crystal, symmetry, case, functional, remark, result, experiment
Sn2S3Te, P3m1, -, PBE+D3(BJ), -, density 5.405 g/cm³; average nearest-neighbor distance ⟨dNN⟩ 2.721 Å; lattice constant a 3.573 Å; cell length c 12.82 Å; average first-shell bond length around the Sn site 2.620 Å, -
trigonal MoTe4W, "P3m1, trigonal", -, rev-vdW-DF2, -, density 8.608 g/cm³; average nearest-neighbor distance ⟨dNN⟩ 2.734 Å; lattice constant a 3.535 Å; cell length c 56.34 Å, -
orthorhombic O8P2Te, "Pnnm, orthorhombic", -, GGA-PBE, -, density 3.711 g/cm³; average nearest-neighbor distance ⟨dNN⟩ 1.585 Å; lattice constant a 7.036 Å; unit-cell edge length b 7.756 Å; cell length c 5.208 Å; average Te-site bond length (6 nearest neighbors) 1.959 Å, -
pyrochlore cadmium pyrotantalate, -, -, GGA-PBEsol, -, density 8.267 g/cm³; average nearest-neighbor distance ⟨dNN⟩ 2.046 Å; lattice constant a 10.39 Å; average Ta-site bond length (6 nearest neighbors) 1.969 Å, "a = 10.376 Å (cubic, romeite type)"
rhombohedral PbSn, "R-3m, rhombohedral", -, GGA-PBEsol, -, density 9.616 g/cm³; average nearest-neighbor distance ⟨dNN⟩ 3.403 Å; lattice constant a 3.403 Å; cell length c 16.84 Å; closest interatomic contact involving lead 3.403 Å, -
berlinite (aluminum phosphate), "P3121, trigonal", -, GGA-PBEsol, -, density 2.557 g/cm³; average nearest-neighbor distance ⟨dNN⟩ 1.570 Å; lattice constant a 4.987 Å; cell length c 11.03 Å; average Al-site bond length (4 nearest neighbors) 1.746 Å, "density 2.64 g/cm³ (berlinite, natural crystal), a = 4.9 Å (quartz type (C8))"
cubic perovskite lithium niobate, -, -, GGA-PBEsol, -, density 4.064 g/cm³; average nearest-neighbor distance ⟨dNN⟩ 2.124 Å; lattice constant a 3.924 Å; average Li-site bond length (12 nearest neighbors) 2.774 Å, "LiNbO3 (trigonal, R3c): density 4.644 g/cm³ (293 K)"
TiVO4, I-4m2, started as F222, GGA-PBE, -, density 3.984 g/cm³; average nearest-neighbor distance ⟨dNN⟩ 1.927 Å; lattice constant a 3.767 Å; cell length c 9.567 Å; closest interatomic contact involving vanadium 1.919 Å, -
rhombohedral CoFe2Mn, "R3m, rhombohedral", -, GGA-PBE, doubtful, density 8.591 g/cm³; average nearest-neighbor distance ⟨dNN⟩ 2.462 Å; lattice constant a 2.485 Å; cell length c 24.46 Å; average Mn-site bond length (12 nearest neighbors) 2.474 Å, -
orthorhombic CdS2Zn, "Ima2, orthorhombic", -, r²SCAN, -, density 4.488 g/cm³; average nearest-neighbor distance ⟨dNN⟩ 2.388 Å; lattice constant a 7.963 Å; unit-cell edge length b 8.003 Å; cell length c 11.23 Å, -
trigonal Cd6S5Se, "P-3m1, trigonal", -, GGA-PBEsol, -, density 6.269 g/cm³; average nearest-neighbor distance ⟨dNN⟩ 2.712 Å; lattice constant a 3.846 Å; cell length c 18.89 Å; average Cd-site bond length (6 nearest neighbors) 2.722 Å, -
tetragonal MgP2Sn, "I-42d, tetragonal", -, GGA-PBE, -, density 3.333 g/cm³; average nearest-neighbor distance ⟨dNN⟩ 2.547 Å; lattice constant a 5.935 Å; cell length c 11.60 Å; average Sn-site bond length (4 nearest neighbors) 2.543 Å, -
Cs6OI4, R-3c, -, GGA-PBE, -, density 3.757 g/cm³; average nearest-neighbor distance ⟨dNN⟩ 3.306 Å; lattice constant a 14.71 Å; cell length c 18.70 Å; average first-shell bond length around the I site 4.024 Å, -
GaAl3N4, P-43m, +1.6% biaxial strain in the (001) plane, GGA-PBEsol, -, density 3.958 g/cm³; average nearest-neighbor distance ⟨dNN⟩ 1.911 Å; shortest Al–neighbor distance in the first coordination shell 1.904 Å; longest Al–neighbour distance in the first coordination sphere 1.904 Å; perpendicular strain ε⊥ along the (001) normal -1.820 %, -
rhombohedral neodymium oxyfluoride, -, -, GGA-PBEsol, -, density 6.923 g/cm³; average nearest-neighbor distance ⟨dNN⟩ 2.372 Å; lattice constant a 3.910 Å; cell length c 19.48 Å; average Nd-site bond length (8 nearest neighbors) 2.415 Å, "a = 3.953, c = 19.702 Å (β, rhombohedral); NdOF (phase not stated): density 6.69 g/cm³"
HgCd4Te5, I-4, -, r²SCAN, -, density 6.057 g/cm³; average nearest-neighbor distance ⟨dNN⟩ 2.839 Å; lattice constant a 10.38 Å; cell length c 6.561 Å; average Cd-site bond length (4 nearest neighbors) 2.839 Å, -
fcc iron, "Fm-3m, cubic", -, GGA-PBE, not the ground state, density 8.770 g/cm³; average nearest-neighbor distance ⟨dNN⟩ 2.464 Å; lattice constant a 3.484 Å; average Fe-site bond length (12 nearest neighbors) 2.464 Å, "density 7.65 g/cm³ (γ, fcc, high-temperature phase), a = 3.64 Å (γ, fcc)"
rock-salt potassium chloride, "Fm-3m, cubic", -, r²SCAN, -, density 1.991 g/cm³; average nearest-neighbor distance ⟨dNN⟩ 3.144 Å; lattice constant a 6.289 Å; average K-site bond length (6 nearest neighbors) 3.144 Å, "density 1.987 g/cm³ (sylvite, single crystal, 298 K), a = 6.293 Å (sylvite)"
orthorhombic Pt2Si3Ta, "Pmc21, orthorhombic", -, r²SCAN, -, density 11.88 g/cm³; average nearest-neighbor distance ⟨dNN⟩ 2.456 Å; lattice constant a 3.564 Å; unit-cell edge length b 9.337 Å; cell length c 5.508 Å; average Ta-site bond length (10 nearest neighbors) 2.721 Å, -
rhombohedral ReSSe, "R3m, rhombohedral", -, PBE+D3(BJ), -, density 9.132 g/cm³; average nearest-neighbor distance ⟨dNN⟩ 2.436 Å; lattice constant a 3.126 Å; cell length c 19.16 Å; average Re-site bond length (6 nearest neighbors) 2.472 Å, -
rhombohedral HgMgTe2, "R3m, rhombohedral", -, r²SCAN, -, density 5.757 g/cm³; average nearest-neighbor distance ⟨dNN⟩ 2.813 Å; lattice constant a 4.624 Å; cell length c 22.44 Å; average Mg-site bond length (4 nearest neighbors) 2.803 Å, -
RuCo, P3m1, -, GGA-PBEsol, -, density 11.16 g/cm³; average nearest-neighbor distance ⟨dNN⟩ 2.497 Å; lattice constant a 2.614 Å; cell length c 32.18 Å; average Ru-site bond length (12 nearest neighbors) 2.577 Å, -
orthorhombic O6Si2Ti, "C222, orthorhombic", -, GGA-PBEsol, -, density 2.349 g/cm³; average nearest-neighbor distance ⟨dNN⟩ 1.642 Å; lattice constant a 5.153 Å; unit-cell edge length b 9.427 Å; cell length c 5.821 Å; average Ti-site bond length (4 nearest neighbors) 1.800 Å, -
trigonal Fe2NiPt, "P3m1, trigonal", -, GGA-PBEsol, doubtful, density 12.25 g/cm³; average nearest-neighbor distance ⟨dNN⟩ 2.519 Å; lattice constant a 2.610 Å; cell length c 8.399 Å; average Fe-site bond length (12 nearest neighbors) 2.587 Å, -